DFT results

When InN (wurtzite, P63mc) at ambient pressure is measured, the bulk modulus is 126 GPa. indium(III) nitride (at 3 GPa) was studied in PET-OMAD-S (machine-learned potential), where its bulk modulus equals 146 GPa.
MoTa (#221) was studied in r²SCAN, where its density of states within about 0.2 eV of the Fermi level equals 0.615 states/eV per atom, its mean Fermi velocity equals 7.638 10⁵ m/s, its Drude plasma energy (mean over directions) equals 8.023 eV and its resistivity times mean free path, ρλ (mean over directions) equals 6.952 10⁻¹⁶ Ω m².
Within LDA, antifluorite magnesium plumbide is found to have a calculated band gap of 0.00 eV.
Within GGA-PBEsol, rock-salt tin arsenide (at 3 GPa) is found to have an electrons' mean free path at 300 K of 15.14 nm.